Calculated properties

BaAgCuSiTe4 [P31, trigonal] / r²SCAN / density: 5.52 g/cm³ / cohesive energy: 3.45 eV/atom
MnAl3Sb3Se [R3m, rhombohedral] / HSE / energy of formation: -0.46 eV/atom